{"formula": "Ti2AgNiAl2", "sg": "P-6m2, #187", "xc": "PET-OMat-S (machine-learned potential)", "ΔH_f [eV atom⁻¹]": -0.32}
{"formula": "K2Li2ThS4", "sg": "C2/m", "xc": "r2SCAN+D4+SOC", "remark": "doubtful", "hole effective mass (harmonic mean over directions) [mₑ]": 4.456}
{"formula": "low-pressure magnesium boronitride", "xc": "DFT-PBEsol", "remark": "without LO-TO splitting", "highest Γ-point phonon frequency [cm⁻¹]": 1811}
{"formula": "LaYRhNi", "sg": "Amm2, #38", "xc": "OFR2", "remark": "doubtful: it includes the strain energy of another functional's geometry", "ΔH_f [eV atom⁻¹]": -0.55}
{"formula": "Y3CuZn2", "sg": "P-3m1", "xc": "PET-OMAD-S (machine-learned potential)", "lowest Γ-point phonon frequency excluding acoustic modes (imaginary reported as negative) [cm⁻¹]": 67.84}
{"formula": "TaV5", "sg": "Cmmm, #65", "xc": "DFT-HSE06", "DOS within ~0.2 eV of E_F [states/eV per atom]": 1.179}
{"formula": "Rh3CuNi4", "sg": "P4/mmm, #123", "xc": "BLYP", "remark": "doubtful: it includes the strain energy of another functional's geometry", "ΔH_f [eV atom⁻¹]": 0.09}
{"formula": "TaO", "sg": "R-3m", "xc": "DFT-HSE06", "computed bandgap [eV]": 0.00}
{"formula": "Ag2SnSb", "sg": "Fm-3m, #225", "xc": "DFT-PBEsol", "lowest Γ-point phonon frequency excluding acoustic modes (imaginary reported as negative) [cm⁻¹]": 71.38}
{"formula": "Sr6SiGeO2", "sg": "Imm2", "case": "at 1.5 GPa", "xc": "MVS", "computed minimum direct band gap [eV]": 0.643}
{"formula": "ordered Mg2In0.5Ga0.5SbN4", "sg": "Pm, #6", "xc": "DFT (LDA)", "remark": "doubtful: it includes the strain energy of another functional's geometry", "alloy formation enthalpy from the Pmn21 parent compounds Mg2InSbN4 and Mg2GaSbN4 [meV atom⁻¹]": 7.801}
{"formula": "CdSb2", "sg": "I4_122, #98", "xc": "DFT-HSE06", "average volume per atom [Å³ per atom]": 32.0}
{"formula": "CsKO2Cl", "sg": "Cm, #8", "xc": "DFT-r2SCAN", "DOS within ~0.2 eV of E_F [states/eV per atom]": 1.775}
{"formula": "HfAg2", "sg": "P6/mmm, #191", "xc": "r2SCAN+SOC", "average volume per atom [Å³ per atom]": 18.3}
{"formula": "ordered MoSSe0.5Te0.5", "sg": "Cm, #8", "xc": "HSE06+D3(BJ)", "computed minimum direct band gap [eV]": 1.768, "hole effective mass (harmonic mean over directions) [mₑ]": 0.712, "modulus of rigidity (Hill average) [GPa]": 54.81, "VRH-averaged elastic modulus E [GPa]": 130.6, "Voigt-Reuss-Hill Poisson ratio ν_VRH": 0.191}
{"formula": "CdB2PbO6", "sg": "R-3, #148", "xc": "DFT-HSE06", "stiffness matrix element C13 [GPa]": 91.56, "stiffness matrix element C33 [GPa]": 146.8, "stiffness matrix element C44 [GPa]": 43.62, "Voigt-Reuss-Hill Poisson ratio ν_VRH": 0.325, "isotropic aggregate V_P [km/s]": 5.631, "aggregate shear-wave velocity V_S [km/s]": 2.869}